Computed values

clean Co(0001), N atom (in C6H15NSi; bonded to 2 C and Si) of reacted SiH3(NiPr2) (split into C6H15NSi (on Co) and 2 × H (on Co)), coverage = 1.19/nm2 by r2SCAN ΔSCF on r2SCAN+rVV10 geometries (remark: not checked against measurements; other products may be lower) => initial-state part of the N 1s shift (relative to N bonded to 2 C and Si in gaseous SiH3(NiPr2), after adding the adsorbate-free surface's work function) 1.87 eV
TiN(111) covered by 2/3 ML O + 1/3 ML OH, both on the N sites that continue the bulk lattice, N atom (in C5H9N2, which has no bond to the surface; bonded to 3 C; one of 2 alike) of reacted 1,3-dimethylimidazol-2-ylidene (turned into C5H9N2 (with H from the slab, with no bond to the surface)), coverage = 1.08/nm2 by r2SCAN ΔSCF on r2SCAN+rVV10 geometries (remark: its lab check passed, but had no case like this; an idealized termination; other products may be lower) => initial-state component of the N 1s binding energy shift with respect to the substrate line 4.04 eV